Computed values

## c-indium sesquioxide, S replacing O (SO), N_defect = 1E+20 cm-3, zero defect charge
r²SCAN + T-matrix and Boltzmann transport results
remark: this method missed its lab check
average defect scattering rate of 0.5 THz phonons from mass contrast alone: 0.00030 ns⁻¹
average defect scattering rate of 1 THz phonons from mass contrast alone: 0.0047 ns⁻¹
average defect scattering rate of 1.5 THz phonons from mass contrast alone: 0.024 ns⁻¹
average defect scattering rate of 2 THz phonons from mass contrast alone: 0.076 ns⁻¹
average defect scattering rate of 3 THz phonons from mass contrast alone: 0.28 ns⁻¹
average defect scattering rate of 4 THz phonons from mass contrast alone: 0.37 ns⁻¹

## diamond cubic Si (Fd-3m), N on Si's site, neutral, 1 unpaired electron, N relaxed off the site, 1e20 defects/cm³
PBEsol (partly with r²SCAN force constants) + T-matrix and Boltzmann transport results
remark: the same calculation in r2SCAN missed its lab check; leaves out scattering by the defect's spin or reorientation; from a small supercell, whose images affect the defect strongly; sensitive to a small gap between the defect's levels
average defect scattering rate of 1 THz phonons from mass contrast alone: 0.0080 ns⁻¹
average defect scattering rate of 1.5 THz phonons from mass contrast alone: 0.042 ns⁻¹
average defect scattering rate of 2 THz phonons from mass contrast alone: 0.14 ns⁻¹
average defect scattering rate of 3 THz phonons from mass contrast alone: 1.4 ns⁻¹
average defect scattering rate of 4 THz phonons from mass contrast alone: 7.8 ns⁻¹
average defect scattering rate of 6 THz phonons from mass contrast alone: 22 ns⁻¹